{"formula": "InAlSb2", "sg": "R3m", "xc": "r2SCAN", "ρ [g cm⁻³]": 4.97, "formation energy ΔEcp relative to the most competing phases [meV atom⁻¹]": 17, "cohesive energy Ec [eV per atom]": 3.01}
{"formula": "Ca2ZnBi2", "sg": "Pmc2_1", "xc": "r2SCAN+rVV10", "compression modulus [GPa]": 41}
{"formula": "Ca2CdN2", "sg": "I4/mmm", "xc": "DD-r2SCANH with spin-orbit coupling", "DD-r2SCANH minimum direct gap minus fundamental gap [eV]": 0.89}
{"formula": "FeBrF2", "sg": "P4_2/mnm", "xc": "r2SCAN+U", "E_f [eV per atom]": -1.9}
{"formula": "Ag2BaSiTe4", "sg": "I222", "xc": "r2SCAN", "ρ [g cm⁻³]": 5.68, "cohesive energy Ec [eV per atom]": 3.33}
{"formula": "FeHfTe", "sg": "P-3m1", "case": "no spin", "xc": "r2SCAN+rVV10", "ρ [g cm⁻³]": 9.34, "cohesive energy Ec [eV per atom]": 4.96, "D(EF) [per eV per atom]": 0.737}
{"formula": "ScTiO3", "sg": "R3c", "case": "double counting: following, kelvin: 600", "xc": "PBEsol+DMFT at 600 K, paramagnetic", "paramagnetic DMFT band gap [eV]": 0.0, "DMFT quasiparticle mass enhancement m*/mb": 3.1, "Sommerfeld coefficient γ per formula unit from DMFT [mJ/(mol K²)]": 38.2, "DMFT long-time local moment along one axis in the paramagnetic state, maximum over sites [μ_B]": 0.8, "maximum root-mean-square z component of the instantaneous local moment in DMFT [μ_B]": 1.33}
{"formula": "PbAl2S4", "sg": "I422", "xc": "r2SCAN+rVV10", "E_f [eV per atom]": -1.1}